Simulation summary

DD-RSH-CAM gives a C dopant on an O site in alpha-stannous oxide (P4/nmm, tetragonal) (remark: this charge state isn't settled) a distance from the C atom to its nearest neighbour, Sn (charge 0) of 2.17 Å, a displacement of the C atom from the lattice site (charge 0) of 0.03 Å, a distance from the C atom to its nearest neighbour, Sn (charge -1) of 2.17 Å, a displacement of the C atom from the lattice site (charge -1) of 0.02 Å, a distance from the C atom to its nearest neighbour, Sn (charge -2) of 2.16 Å and a displacement of the C atom from the lattice site (charge -2) of 0.02 Å.